Computed values

Cs2Sb2TeSe3 [P1]
functional: LDA
effective mass of electrons: 0.61 m₀

skippenite (Bi2Se2Te) [R-3m], +4.5% biaxial strain in the (11-20) plane, other dimensions held
functional: HSE06+D3
effective mass of electrons: 0.16 m₀

InNiGaF6 [P312]
functional: r2SCAN+rVV10
effective mass of electrons: 3.45 m₀

C5FeO5 [C2/c], at 0.5 gigapascals
functional: LDA
effective mass of electrons: 4.67 m₀